{"formula": "Ba4SiCl4", "sg": "C2/m", "case": "(010) surface, 9.3 Å film", "xc": "HSE06", "computed band gap [eV]": 0.81}